Relaxed structures from a DFT study of an adlayer of Cp on Ir(100)

They can include metastable forms and reference structures, such as a clean host or a free molecule. Learned potentials proposed many of the starting structures, and made any amorphous part.

A slab (C20H20Ir80), relaxed in rev-vdW-DF2 with the first 48 atoms held:
120
Lattice="10.9144 0 0 0 10.9144 0 0 0 27.5" pbc="T T F"
Ir 0 0 6
Ir 2.729 0 6
Ir 5.457 0 6
Ir 8.186 0 6
Ir 0 2.729 6
Ir 2.729 2.729 6
Ir 5.457 2.729 6
Ir 8.186 2.729 6
Ir 0 5.457 6
Ir 2.729 5.457 6
Ir 5.457 5.457 6
Ir 8.186 5.457 6
Ir 0 8.186 6
Ir 2.729 8.186 6
Ir 5.457 8.186 6
Ir 8.186 8.186 6
Ir 1.364 1.364 7.929
Ir 4.093 1.364 7.929
Ir 6.822 1.364 7.929
Ir 9.55 1.364 7.929
Ir 1.364 4.093 7.929
Ir 4.093 4.093 7.929
Ir 6.822 4.093 7.929
Ir 9.55 4.093 7.929
Ir 1.364 6.822 7.929
Ir 4.093 6.822 7.929
Ir 6.822 6.822 7.929
Ir 9.55 6.822 7.929
Ir 1.364 9.55 7.929
Ir 4.093 9.55 7.929
Ir 6.822 9.55 7.929
Ir 9.55 9.55 7.929
Ir 0 0 9.859
Ir 2.729 0 9.859
Ir 5.457 0 9.859
Ir 8.186 0 9.859
Ir 0 2.729 9.859
Ir 2.729 2.729 9.859
Ir 5.457 2.729 9.859
Ir 8.186 2.729 9.859
Ir 0 5.457 9.859
Ir 2.729 5.457 9.859
Ir 5.457 5.457 9.859
Ir 8.186 5.457 9.859
Ir 0 8.186 9.859
Ir 2.729 8.186 9.859
Ir 5.457 8.186 9.859
Ir 8.186 8.186 9.859
Ir 9.533 1.348 11.833
Ir 1.364 1.364 11.816
Ir 4.095 1.367 11.825
Ir 6.806 1.379 11.842
Ir 1.362 4.092 11.823
Ir 4.096 4.091 11.792
Ir 6.819 4.094 11.823
Ir 9.553 4.094 11.792
Ir 1.349 6.807 11.843
Ir 4.076 6.838 11.833
Ir 6.822 6.822 11.817
Ir 9.552 6.819 11.825
Ir 1.366 9.536 11.794
Ir 9.548 9.546 11.823
Ir 4.091 9.554 11.823
Ir 6.824 9.565 11.794
Ir 2.725 2.742 13.66
Ir 10.896 2.727 13.654
Ir 8.22 2.761 13.672
Ir 2.763 5.425 13.672
Ir 8.182 5.444 13.66
Ir 5.438 5.458 13.654
Ir 5.493 8.201 13.662
Ir 8.167 8.192 13.652
Ir 10.904 8.213 13.671
Ir 0.036 10.9 13.662
Ir 2.71 10.908 13.652
Ir 5.447 10.887 13.671
Ir 8.21 0.016 13.755
Ir 5.481 2.72 13.759
Ir 0.024 5.466 13.759
Ir 2.752 8.169 13.755
C 8.848 3.355 15.637
C 3.39 4.83 15.637
C 6.123 8.765 15.634
C 0.665 10.335 15.634
C 10.349 3.195 15.664
C 3.102 3.348 15.673
C 8.56 4.837 15.673
C 4.892 4.99 15.664
C 7.629 8.652 15.663
C 0.338 8.865 15.675
C 5.795 10.235 15.676
C 2.172 10.449 15.663
C 7.068 0.047 15.773
C 4.401 2.664 15.776
C 5.462 3.624 15.779
C 0.005 4.561 15.779
C 9.858 5.521 15.776
C 1.612 8.139 15.773
C 2.705 9.064 15.775
C 8.162 10.037 15.775
H 7.128 1.064 16.156
H 4.492 1.654 16.17
H 9.949 6.531 16.171
H 1.672 7.122 16.157
H 0.127 0.077 16.335
H 2.599 0.306 16.319
H 10.759 2.408 16.311
H 2.277 2.981 16.294
H 6.422 3.44 16.255
H 0.965 4.745 16.255
H 7.734 5.204 16.294
H 5.302 5.777 16.311
H 8.057 7.881 16.319
H 5.585 8.109 16.335
H 10.416 8.535 16.3
H 3.652 8.843 16.26
H 9.109 10.259 16.26
H 4.958 10.565 16.3
H 8.304 2.728 16.361
H 2.847 5.456 16.361

A slab (C20H20Ir80), relaxed in rev-vdW-DF2 with the first 48 atoms held:
120
Lattice="10.9144 0 0 0 10.9144 0 0 0 27.5" pbc="T T F"
Ir 0 0 6
Ir 2.729 0 6
Ir 5.457 0 6
Ir 8.186 0 6
Ir 0 2.729 6
Ir 2.729 2.729 6
Ir 5.457 2.729 6
Ir 8.186 2.729 6
Ir 0 5.457 6
Ir 2.729 5.457 6
Ir 5.457 5.457 6
Ir 8.186 5.457 6
Ir 0 8.186 6
Ir 2.729 8.186 6
Ir 5.457 8.186 6
Ir 8.186 8.186 6
Ir 1.364 1.364 7.929
Ir 4.093 1.364 7.929
Ir 6.822 1.364 7.929
Ir 9.55 1.364 7.929
Ir 1.364 4.093 7.929
Ir 4.093 4.093 7.929
Ir 6.822 4.093 7.929
Ir 9.55 4.093 7.929
Ir 1.364 6.822 7.929
Ir 4.093 6.822 7.929
Ir 6.822 6.822 7.929
Ir 9.55 6.822 7.929
Ir 1.364 9.55 7.929
Ir 4.093 9.55 7.929
Ir 6.822 9.55 7.929
Ir 9.55 9.55 7.929
Ir 0 0 9.859
Ir 2.729 0 9.859
Ir 5.457 0 9.859
Ir 8.186 0 9.859
Ir 0 2.729 9.859
Ir 2.729 2.729 9.859
Ir 5.457 2.729 9.859
Ir 8.186 2.729 9.859
Ir 0 5.457 9.859
Ir 2.729 5.457 9.859
Ir 5.457 5.457 9.859
Ir 8.186 5.457 9.859
Ir 0 8.186 9.859
Ir 2.729 8.186 9.859
Ir 5.457 8.186 9.859
Ir 8.186 8.186 9.859
Ir 4.08 1.348 11.844
Ir 1.364 1.361 11.824
Ir 6.807 1.364 11.793
Ir 9.55 1.364 11.817
Ir 1.361 4.095 11.792
Ir 4.106 4.077 11.831
Ir 6.825 4.09 11.823
Ir 9.55 4.095 11.827
Ir 1.365 6.819 11.823
Ir 4.093 6.821 11.817
Ir 6.836 6.821 11.793
Ir 9.563 6.806 11.844
Ir 6.818 9.547 11.823
Ir 9.537 9.535 11.83
Ir 1.367 9.553 11.792
Ir 4.093 9.552 11.827
Ir 8.174 0.032 13.661
Ir 0.013 2.722 13.662
Ir 8.176 2.707 13.656
Ir 2.698 2.761 13.671
Ir 5.447 2.751 13.739
Ir 2.728 5.437 13.654
Ir 8.161 5.439 13.68
Ir 5.469 5.489 13.661
Ir 0.031 8.219 13.671
Ir 2.716 8.179 13.663
Ir 5.468 8.164 13.656
Ir 8.196 8.209 13.738
Ir 0 10.894 13.654
Ir 5.482 10.897 13.68
Ir 2.733 0.023 13.757
Ir 10.91 5.48 13.757
C 7.623 0.648 15.64
C 2.11 3.382 15.639
C 6.02 6.105 15.64
C 0.619 8.839 15.639
C 6.167 0.274 15.689
C 7.688 2.158 15.661
C 0.63 3.084 15.676
C 2.258 4.885 15.663
C 7.475 5.731 15.689
C 5.956 7.616 15.66
C 2.098 8.541 15.676
C 0.47 10.343 15.663
C 5.399 1.515 15.768
C 6.281 2.648 15.76
C 10.851 4.376 15.774
C 0.888 5.447 15.776
C 8.244 6.972 15.769
C 7.363 8.105 15.76
C 2.792 9.833 15.774
C 1.841 10.904 15.776
H 4.372 1.547 16.125
H 9.272 7.003 16.125
H 9.838 4.459 16.163
H 3.805 9.916 16.163
H 8.3 0.129 16.334
H 2.031 0.945 16.26
H 0.267 2.254 16.293
H 8.436 2.608 16.33
H 6.024 3.574 16.272
H 7.786 4.872 16.291
H 3.04 5.301 16.312
H 5.342 5.587 16.334
H 0.697 6.402 16.26
H 2.462 7.712 16.293
H 5.209 8.066 16.33
H 7.62 9.031 16.272
H 5.857 10.33 16.291
H 10.602 10.758 16.312
H 2.743 2.843 16.36
H 10.899 8.3 16.36

A slab (C20H20Ir80), relaxed in rev-vdW-DF2 with the first 48 atoms held:
120
Lattice="10.9144 0 0 0 10.9144 0 0 0 27.5" pbc="T T F"
Ir 0 0 6
Ir 2.729 0 6
Ir 5.457 0 6
Ir 8.186 0 6
Ir 0 2.729 6
Ir 2.729 2.729 6
Ir 5.457 2.729 6
Ir 8.186 2.729 6
Ir 0 5.457 6
Ir 2.729 5.457 6
Ir 5.457 5.457 6
Ir 8.186 5.457 6
Ir 0 8.186 6
Ir 2.729 8.186 6
Ir 5.457 8.186 6
Ir 8.186 8.186 6
Ir 1.364 1.364 7.929
Ir 4.093 1.364 7.929
Ir 6.822 1.364 7.929
Ir 9.55 1.364 7.929
Ir 1.364 4.093 7.929
Ir 4.093 4.093 7.929
Ir 6.822 4.093 7.929
Ir 9.55 4.093 7.929
Ir 1.364 6.822 7.929
Ir 4.093 6.822 7.929
Ir 6.822 6.822 7.929
Ir 9.55 6.822 7.929
Ir 1.364 9.55 7.929
Ir 4.093 9.55 7.929
Ir 6.822 9.55 7.929
Ir 9.55 9.55 7.929
Ir 0 0 9.859
Ir 2.729 0 9.859
Ir 5.457 0 9.859
Ir 8.186 0 9.859
Ir 0 2.729 9.859
Ir 2.729 2.729 9.859
Ir 5.457 2.729 9.859
Ir 8.186 2.729 9.859
Ir 0 5.457 9.859
Ir 2.729 5.457 9.859
Ir 5.457 5.457 9.859
Ir 8.186 5.457 9.859
Ir 0 8.186 9.859
Ir 2.729 8.186 9.859
Ir 5.457 8.186 9.859
Ir 8.186 8.186 9.859
Ir 1.364 1.364 11.822
Ir 4.095 1.363 11.819
Ir 9.548 1.366 11.819
Ir 1.366 4.095 11.819
Ir 4.101 4.084 11.798
Ir 6.823 4.091 11.819
Ir 9.559 4.101 11.798
Ir 4.091 6.82 11.819
Ir 6.822 6.821 11.822
Ir 9.553 6.823 11.819
Ir 1.363 9.548 11.819
Ir 4.085 9.542 11.798
Ir 6.82 9.553 11.819
Ir 9.542 9.559 11.798
Ir 6.822 1.364 11.856
Ir 1.364 6.822 11.856
Ir 2.733 2.74 13.654
Ir 10.904 2.734 13.653
Ir 8.224 2.767 13.672
Ir 2.767 5.419 13.672
Ir 8.191 5.446 13.653
Ir 5.447 5.452 13.653
Ir 5.453 8.197 13.654
Ir 8.197 8.19 13.654
Ir 10.877 8.225 13.672
Ir 2.74 10.911 13.654
Ir 5.419 10.876 13.673
Ir 10.91 10.903 13.653
Ir 8.153 0.033 13.771
Ir 5.491 2.695 13.772
Ir 0.033 5.49 13.772
Ir 2.696 8.153 13.771
C 8.844 3.388 15.631
C 3.389 4.798 15.632
C 10.256 8.846 15.631
C 4.798 10.255 15.632
C 10.338 3.163 15.665
C 3.164 3.304 15.665
C 8.62 4.881 15.665
C 4.883 5.021 15.665
C 8.762 8.621 15.665
C 5.022 8.761 15.665
C 10.479 10.34 15.664
C 3.304 10.479 15.665
C 9.146 0.049 15.781
C 4.496 2.68 15.783
C 5.507 3.688 15.782
C 0.048 4.495 15.783
C 9.953 5.505 15.782
C 3.69 8.137 15.781
C 2.68 9.146 15.782
C 8.138 9.952 15.783
H 9.003 1.026 16.231
H 4.638 1.704 16.235
H 6.484 3.545 16.232
H 1.024 4.637 16.234
H 10.095 6.482 16.234
H 3.548 7.16 16.231
H 1.704 9.003 16.232
H 7.161 10.095 16.234
H 2.913 0.367 16.303
H 10.729 2.359 16.302
H 2.36 2.914 16.302
H 7.817 5.274 16.302
H 5.275 5.824 16.302
H 8.372 7.817 16.302
H 5.825 8.369 16.302
H 0.366 10.732 16.302
H 8.255 2.799 16.351
H 2.802 5.386 16.352
H 10.845 8.259 16.352
H 5.386 10.842 16.353

A slab (C20H20Ir80), relaxed in rev-vdW-DF2 with the first 48 atoms held:
120
Lattice="10.9144 0 0 0 10.9144 0 0 0 27.5" pbc="T T F"
Ir 0 0 6
Ir 2.729 0 6
Ir 5.457 0 6
Ir 8.186 0 6
Ir 0 2.729 6
Ir 2.729 2.729 6
Ir 5.457 2.729 6
Ir 8.186 2.729 6
Ir 0 5.457 6
Ir 2.729 5.457 6
Ir 5.457 5.457 6
Ir 8.186 5.457 6
Ir 0 8.186 6
Ir 2.729 8.186 6
Ir 5.457 8.186 6
Ir 8.186 8.186 6
Ir 1.364 1.364 7.929
Ir 4.093 1.364 7.929
Ir 6.822 1.364 7.929
Ir 9.55 1.364 7.929
Ir 1.364 4.093 7.929
Ir 4.093 4.093 7.929
Ir 6.822 4.093 7.929
Ir 9.55 4.093 7.929
Ir 1.364 6.822 7.929
Ir 4.093 6.822 7.929
Ir 6.822 6.822 7.929
Ir 9.55 6.822 7.929
Ir 1.364 9.55 7.929
Ir 4.093 9.55 7.929
Ir 6.822 9.55 7.929
Ir 9.55 9.55 7.929
Ir 0 0 9.859
Ir 2.729 0 9.859
Ir 5.457 0 9.859
Ir 8.186 0 9.859
Ir 0 2.729 9.859
Ir 2.729 2.729 9.859
Ir 5.457 2.729 9.859
Ir 8.186 2.729 9.859
Ir 0 5.457 9.859
Ir 2.729 5.457 9.859
Ir 5.457 5.457 9.859
Ir 8.186 5.457 9.859
Ir 0 8.186 9.859
Ir 2.729 8.186 9.859
Ir 5.457 8.186 9.859
Ir 8.186 8.186 9.859
Ir 1.361 1.364 11.823
Ir 4.095 1.362 11.791
Ir 6.818 1.365 11.823
Ir 9.553 1.367 11.791
Ir 1.347 4.08 11.843
Ir 4.077 4.107 11.831
Ir 6.821 4.094 11.817
Ir 9.551 4.092 11.827
Ir 1.365 6.807 11.793
Ir 4.09 6.825 11.823
Ir 6.822 6.836 11.794
Ir 9.547 6.818 11.823
Ir 1.364 9.55 11.817
Ir 9.534 9.536 11.831
Ir 4.094 9.551 11.827
Ir 6.805 9.564 11.843
Ir 2.72 0.013 13.662
Ir 8.218 0.031 13.669
Ir 10.894 0.001 13.654
Ir 2.761 2.698 13.67
Ir 5.437 2.728 13.654
Ir 8.177 2.716 13.663
Ir 2.751 5.445 13.744
Ir 5.49 5.47 13.662
Ir 8.165 5.468 13.655
Ir 10.898 5.483 13.678
Ir 0.033 8.173 13.661
Ir 2.708 8.175 13.654
Ir 5.441 8.16 13.678
Ir 8.209 8.199 13.745
Ir 0.022 2.734 13.756
Ir 5.479 10.909 13.756
C 8.84 0.619 15.638
C 3.383 2.111 15.638
C 6.111 6.028 15.639
C 0.655 7.616 15.638
C 10.344 0.479 15.663
C 3.078 0.633 15.675
C 8.534 2.097 15.676
C 4.887 2.252 15.663
C 7.621 5.952 15.662
C 0.292 6.157 15.685
C 5.748 7.487 15.686
C 2.164 7.693 15.661
C 5.442 0.878 15.776
C 10.898 1.853 15.775
C 9.822 2.798 15.773
C 1.541 5.398 15.77
C 2.664 6.291 15.765
C 8.12 7.353 15.765
C 6.996 8.246 15.771
C 4.366 10.847 15.773
H 1.579 4.374 16.134
H 7.034 9.271 16.133
H 9.899 3.812 16.159
H 4.444 9.833 16.159
H 2.245 0.275 16.291
H 6.393 0.682 16.267
H 0.935 2.05 16.266
H 7.701 2.455 16.29
H 5.306 3.031 16.314
H 8.065 5.199 16.329
H 5.588 5.355 16.334
H 10.353 5.844 16.294
H 3.595 6.043 16.271
H 9.051 7.603 16.272
H 4.894 7.8 16.294
H 0.131 8.289 16.333
H 2.607 8.446 16.328
H 10.763 10.614 16.314
H 2.845 2.746 16.358
H 8.302 10.899 16.359

A slab (C25H25Ir80), relaxed in rev-vdW-DF2 with the first 48 atoms held:
130
Lattice="10.9144 0 0 0 10.9144 0 0 0 27.5" pbc="T T F"
Ir 0 0 6
Ir 2.729 0 6
Ir 5.457 0 6
Ir 8.186 0 6
Ir 0 2.729 6
Ir 2.729 2.729 6
Ir 5.457 2.729 6
Ir 8.186 2.729 6
Ir 0 5.457 6
Ir 2.729 5.457 6
Ir 5.457 5.457 6
Ir 8.186 5.457 6
Ir 0 8.186 6
Ir 2.729 8.186 6
Ir 5.457 8.186 6
Ir 8.186 8.186 6
Ir 1.364 1.364 7.929
Ir 4.093 1.364 7.929
Ir 6.822 1.364 7.929
Ir 9.55 1.364 7.929
Ir 1.364 4.093 7.929
Ir 4.093 4.093 7.929
Ir 6.822 4.093 7.929
Ir 9.55 4.093 7.929
Ir 1.364 6.822 7.929
Ir 4.093 6.822 7.929
Ir 6.822 6.822 7.929
Ir 9.55 6.822 7.929
Ir 1.364 9.55 7.929
Ir 4.093 9.55 7.929
Ir 6.822 9.55 7.929
Ir 9.55 9.55 7.929
Ir 0 0 9.859
Ir 2.729 0 9.859
Ir 5.457 0 9.859
Ir 8.186 0 9.859
Ir 0 2.729 9.859
Ir 2.729 2.729 9.859
Ir 5.457 2.729 9.859
Ir 8.186 2.729 9.859
Ir 0 5.457 9.859
Ir 2.729 5.457 9.859
Ir 5.457 5.457 9.859
Ir 8.186 5.457 9.859
Ir 0 8.186 9.859
Ir 2.729 8.186 9.859
Ir 5.457 8.186 9.859
Ir 8.186 8.186 9.859
Ir 1.354 1.391 11.824
Ir 4.098 1.379 11.799
Ir 6.833 1.357 11.793
Ir 9.56 1.358 11.815
Ir 4.068 4.116 11.786
Ir 6.816 4.108 11.775
Ir 9.555 4.098 11.812
Ir 4.082 6.849 11.841
Ir 9.544 6.829 11.837
Ir 6.83 6.85 11.825
Ir 1.376 9.525 11.791
Ir 6.838 9.541 11.8
Ir 9.549 9.524 11.827
Ir 4.115 9.556 11.808
Ir 1.33 4.09 11.868
Ir 1.365 6.801 11.853
Ir 2.733 0.02 13.607
Ir 8.157 2.719 13.573
Ir 5.455 2.783 13.631
Ir 5.451 5.466 13.633
Ir 0.051 10.881 13.643
Ir 8.21 10.902 13.65
Ir 5.441 0.039 13.666
Ir 2.753 2.732 13.664
Ir 8.121 5.386 13.668
Ir 0.04 8.215 13.686
Ir 5.503 8.242 13.69
Ir 10.842 2.687 13.772
Ir 10.865 5.383 13.789
Ir 2.705 5.462 13.755
Ir 2.796 8.188 13.758
Ir 8.249 8.209 14.003
H 10.254 1.138 15.471
C 3.474 3.125 15.638
C 4.95 3.396 15.604
C 5.117 4.886 15.644
C 0.556 8.933 15.641
C 0.85 10.38 15.598
C 2.336 10.536 15.627
C 6.622 0.384 15.701
C 8.518 4.96 15.719
C 8.052 6.314 15.719
C 10.403 6.366 15.661
C 9.186 7.233 15.694
C 5.911 9.031 15.652
C 7.403 9.092 15.743
C 5.464 10.458 15.725
C 7.841 10.514 15.696
C 2.787 4.429 15.772
C 9.996 4.998 15.763
C 3.77 5.472 15.758
C 1.837 8.225 15.756
C 2.889 9.171 15.761
C 10.342 2.14 15.928
H 6.579 1.431 15.961
H 7.926 4.16 16.144
H 7.074 6.615 16.077
H 1.801 4.509 16.229
H 3.638 6.455 16.203
H 0.345 6.664 16.25
H 1.94 7.247 16.215
H 4.577 10.8 16.249
H 2.743 0.41 16.269
H 8.125 2.242 16.306
H 3.177 2.296 16.283
H 5.547 2.843 16.344
H 10.585 4.292 16.336
H 5.889 5.279 16.31
H 10.687 8.68 16.346
H 3.82 8.952 16.257
H 8.69 10.836 16.308
H 0.326 0.051 16.357
H 5.463 8.316 16.361
H 9.24 7.948 16.515
H 1.547 2.147 16.706
C 9.121 2.363 16.713
H 7.735 8.58 16.651
C 0.501 2.301 16.914
C 9.441 2.644 18.015
C 10.881 2.623 18.135
H 8.737 2.813 18.83
H 0.526 2.79 19.056

A slab (C25H25Ir80), relaxed in rev-vdW-DF2 with the first 48 atoms held:
130
Lattice="10.9144 0 0 0 10.9144 0 0 0 27.5" pbc="T T F"
Ir 0 0 6
Ir 2.729 0 6
Ir 5.457 0 6
Ir 8.186 0 6
Ir 0 2.729 6
Ir 2.729 2.729 6
Ir 5.457 2.729 6
Ir 8.186 2.729 6
Ir 0 5.457 6
Ir 2.729 5.457 6
Ir 5.457 5.457 6
Ir 8.186 5.457 6
Ir 0 8.186 6
Ir 2.729 8.186 6
Ir 5.457 8.186 6
Ir 8.186 8.186 6
Ir 1.364 1.364 7.929
Ir 4.093 1.364 7.929
Ir 6.822 1.364 7.929
Ir 9.55 1.364 7.929
Ir 1.364 4.093 7.929
Ir 4.093 4.093 7.929
Ir 6.822 4.093 7.929
Ir 9.55 4.093 7.929
Ir 1.364 6.822 7.929
Ir 4.093 6.822 7.929
Ir 6.822 6.822 7.929
Ir 9.55 6.822 7.929
Ir 1.364 9.55 7.929
Ir 4.093 9.55 7.929
Ir 6.822 9.55 7.929
Ir 9.55 9.55 7.929
Ir 0 0 9.859
Ir 2.729 0 9.859
Ir 5.457 0 9.859
Ir 8.186 0 9.859
Ir 0 2.729 9.859
Ir 2.729 2.729 9.859
Ir 5.457 2.729 9.859
Ir 8.186 2.729 9.859
Ir 0 5.457 9.859
Ir 2.729 5.457 9.859
Ir 5.457 5.457 9.859
Ir 8.186 5.457 9.859
Ir 0 8.186 9.859
Ir 2.729 8.186 9.859
Ir 5.457 8.186 9.859
Ir 8.186 8.186 9.859
Ir 1.371 1.369 11.819
Ir 4.098 1.367 11.832
Ir 6.819 1.365 11.834
Ir 9.549 1.367 11.813
Ir 1.376 4.079 11.832
Ir 4.071 4.08 11.843
Ir 6.8 4.114 11.83
Ir 9.544 4.094 11.793
Ir 1.355 6.825 11.823
Ir 4.096 6.817 11.791
Ir 6.819 6.822 11.829
Ir 9.547 6.821 11.819
Ir 9.556 9.547 11.786
Ir 1.367 9.552 11.812
Ir 4.116 9.574 11.826
Ir 6.816 9.565 11.831
Ir 5.45 2.737 13.617
Ir 2.761 8.183 13.645
Ir 5.442 8.193 13.648
Ir 2.74 10.899 13.616
Ir 0.002 0.01 13.651
Ir 8.172 2.711 13.691
Ir 10.893 2.747 13.65
Ir 5.452 5.442 13.749
Ir 10.898 5.426 13.659
Ir 2.708 5.475 13.664
Ir 8.194 5.483 13.689
Ir 0.016 8.159 13.72
Ir 8.203 8.21 13.656
Ir 8.219 10.886 13.654
Ir 5.495 0.029 13.799
Ir 2.699 2.684 13.785
C 10.339 3.315 15.632
C 10.344 4.822 15.64
C 3.326 7.621 15.618
C 4.816 7.764 15.629
C 8.833 10.27 15.61
C 8.925 2.877 15.713
C 8.911 5.251 15.707
C 3.038 6.152 15.654
C 8.74 8.767 15.65
C 10.275 10.631 15.667
C 8.093 4.054 15.752
C 4.333 5.452 15.771
C 5.397 6.412 15.757
C 10.139 8.264 15.753
C 0.116 9.388 15.756
H 2.48 0.05 15.94
H 5.558 2.614 15.894
H 4.439 0.138 16.041
C 5.528 0.332 16.031
C 2.719 2.32 15.966
H 3.821 2.335 15.954
H 7.063 4.051 16.093
H 1.142 9.344 16.109
H 10.607 0.586 16.236
H 8.632 1.97 16.241
H 4.421 4.455 16.195
H 2.177 5.827 16.24
H 6.367 6.249 16.227
H 5.213 8.567 16.236
H 0.149 2.821 16.284
H 0.137 5.292 16.338
H 8.615 6.136 16.275
H 10.395 7.336 16.264
H 2.779 8.247 16.338
H 7.984 8.338 16.323
H 8.155 10.807 16.279
C 2.285 0.993 16.466
C 5.831 1.718 16.465
C 2.28 3.232 17.053
H 2.477 4.294 17.104
C 6.143 10.447 17.129
H 6.136 9.37 17.244
C 6.507 1.73 17.649
C 1.682 1.113 17.684
C 6.674 0.36 18.077
C 1.7 2.513 18.057
H 6.847 2.611 18.194
H 1.292 0.299 18.296
H 7.137 0.041 19.011
H 1.335 2.916 19.002
